Tl2MgCl2 (R-3m) by rev-vdW-DF2 → ρ 6.03 g/cc, energy relative to competing phases 108 meV/atom, electronic DOS g(E_F) 0.42 per eV per atom
CaSn2S3 (P-3m1) by r²SCAN → ΔH_f -1.0 eV atom⁻¹
RbNaTiTe3 (Cmcm) by r2SCAN+rVV10 → ΔH_f -1.0 eV atom⁻¹
O3-LiVO2 by r2SCAN+U → computed smallest valence-to-conduction band separation at the same k-point 1.40 eV